Simulation summary

Within DFT-r2SCAN, a TaCuGe2(112) slab (P4/nmm) (slab: large) is found to have an adsorption energy of Cl by r2SCAN of -1.76 eV.